Calculated properties

An H on metal at an O vacancy holding two H (charge +2) in amorphous In-Zn oxide (In:Zn = 2:1) was studied in r2SCAN (remark: such values missed their lab check, which had only other elements; a learned potential made the glass; some sites include a lasting rearrangement of the glass), where its absolute ²H quadrupole coupling constant C_Q, averaged over 8 sites equals 0.054 MHz, its minimum magnitude of the ²H quadrupolar coupling constant C_Q over 8 sites equals 0.028 MHz, its maximum magnitude of the ²H quadrupolar coupling constant C_Q over 8 sites equals 0.067 MHz, its ²H C_Q magnitude std. dev. (1σ, 8 sites) equals 0.013 MHz, its mean magnitude of the nuclear quadrupole coupling constant C_Q of ²H over the 5 sites bonded to 2 In equals 0.053 MHz and its average absolute quadrupolar coupling constant C_Q of H-2, 3 sites bonded to 1 In and 1 Zn equals 0.054 MHz. the reaction TiCp2* → Ti(cyclo[CCHCHCHCH])(Cp)* + H* on Si/Ti-terminated C54-TiSi2(131) (axes a < b < c) was studied in rev-vdW-DF2 (remark: this method puts whole depositions too far uphill; an adsorbate's ring lies on the surface, and has nearly left its metal), where its ΔE of reaction with adsorbates at infinite separation equals 0.03 eV. Within RPBE on rescaled r2SCAN geometries, a free-standing (001) slab, 5.38 nm thick, of Al3Zr (zirconium trialuminide) (space group I4/mmm) (D0₂₃-type film of 37 atomic planes, Al termination on both sides, surface cut 2.14 Å above the first Al/Zr plane beneath, T = 300 K, I ∥ [110]) (remark: not checked against measurements) is found to have a width-normalized ballistic conductance at ΔEF = -0.2 eV of 27.5 G₀/nm, a width-normalized ballistic conductance at ΔEF = -0.1 eV of 29.5 G₀/nm, a width-normalized ballistic conductance at ΔEF = +0.1 eV of 31.0 G₀/nm and a width-normalized ballistic conductance at ΔEF = +0.2 eV of 32.2 G₀/nm. Within RPBE on rescaled r2SCAN geometries, a pair of nitrogen and oxygen interstitials in RuAl (ruthenium aluminide) (space group Pm-3m) (CsCl type structure, 108-site supercell, 2.42 Å apart, sharing 1 host neighbour, N beside 2 Al and 4 Ru, O beside 2 Al and 2 Ru) (remark: not checked against measurements; the interaction reaches far, so further shells and periodic images may matter) is found to have an Eb (positive if bound) of -0.380 eV. Within harmonic transition-state theory on RPBE//rev-vdW-DF2, Al(CH3CH(CH2)CH3)(ads) + H(ads) → Al(ads) + CH3CH(CH3)CH3(ads) on NiAl(100) (Al termination) is found to have a log10 of the forward rate constant in s⁻¹ at 200 °C, per site at unit coverages of -7.4, a log10 of the forward rate constant in s⁻¹ at 300 °C, per site at unit coverages of -3.9, a log10 of the forward rate constant in s⁻¹ at 400 °C, per site at unit coverages of -1.4 and a log₁₀(k_−1/s⁻¹), reverse step, per site with θ = 1 for each reacting adsorbate, T = 300 °C of -0.7. A C atom (in C5H8O2; bonded to 3 H and C; one of 2 alike) of reacted acetylacetone (enol) (turned into C6H11O2 (with CH3 from the slab, on Si)) on α-cristobalite SiO2 (101) with a trimethylsiloxy grafting density of 2.4 nm⁻² and a surface OH density of 2.4 nm⁻² (coverage 0.61 × 10¹⁴ cm⁻²) was studied in PBEsol ΔSCF on r2SCAN+rVV10 geometries (remark: not checked against measurements; one of several forms of this termination; other products may be lower), where its ΔBE(C 1s) relative to the C bonded to 3 H and C in gaseous acacH, average of 2 such atoms equals -1.71 eV. a free-standing (101) film of 8 cation layers cut from polar orthorhombic (Pca21) Hf0.5Zr0.5O2 (polar axis c, Hf and Zr in alternate planes, with 1 × (Cl⁻ added on the positive face and H⁺ added on the negative face) per 37 Å² cell) was studied in HSE06 on r2SCAN+rVV10 geometries (remark: not checked against measurements; the bare film is only metastable; sensitive to the arrangement of H), where its change in ionization potential relative to the bare film (from the bulk VBM, averaged over both surfaces) equals 0.09 eV. HfS2 in space group P-3m1 doped to 3.1×10²⁰ cm⁻³ with V on the Hf sublattice (2.08% of sites) (non-SOC calculation, bulk layered phase, ordered array of charge-neutral dopants, undoped lattice constants from r2SCAN+rVV10) was studied in r2SCAN on r2SCAN+rVV10 geometries (remark: not checked against measurements), where its V-projected weight of the conduction-band edge equals 2.3 % and its CBM spin splitting (minority − majority) equals -0.001 eV. A surface Cu atom (bonded to 8 Cu, and to 2 C of the adsorbate; 0.2 Å above the adsorbate-free surface's top heavy atom) beside intact adsorbed C2H4 on pristine copper (100) substrate (coverage 0.99 × 10¹⁴ cm⁻²) was studied in RPBE ΔSCF on r2SCAN+rVV10 geometries, where its binding energy of the Cu 2p3/2 photoemission line (zero at the Fermi level, calibrated using one measured line) equals 932.88 eV and its Cu 2p3/2 core-level shift with respect to the substrate line equals 0.07 eV. Within r2SCAN+rVV10, the reaction NH2* + H2O2 → OOH* + NH3 (surface group's replacement) on NH2/NH-terminated β-Si3N4(0001) (6.0 and 6.0 nm⁻², respectively) (1.50 nm² surface cell) is found to have a μ_after − μ_before for the surface in this step (per cell, outward component, without any gaseous product) of -0.02 e Å. Within r2SCAN+rVV10, Sn(NMe2)4 adsorbed on hydroxylated bixbyite In2O3(111), with 3.4 bridging OH per nm² (intact molecule, surface coverage 0.56 nm^-2) (remark: a bond of the surface opens) is found to have a shortest N(adsorbate)-In(surface) bond length of 2.36 angstrom, a shortest Sn(adsorbate)-O(surface) bond length of 2.20 angstrom, a maximum adsorption-induced Sn–N bond length change of 0.134 angstrom, a maximum adsorption-induced C–N bond length change of 0.031 angstrom and a maximum adsorption-induced C–H bond length change of -0.012 angstrom. Within HSE06 on r2SCAN geometries, Be on Ga's site at the Ga core of the 30° Shockley partial in GaSb (space group F-43m) (Burgers vector 1/6⟨112⟩, line along ⟨110⟩, glide plane (111), core structure: glide set, with its core atoms paired along the line, one defect per 17.3 Å of line) (remark: the same calculation in r2SCAN missed its lab check in Si; only the best place tried, as it's hardly bound or is repelled; includes the potential of a charged line, which depends on the cell; an electronic state is unsure) is found to have a defect–dislocation interaction energy at defect charge q = -1, with attraction counted as positive of -0.08 eV.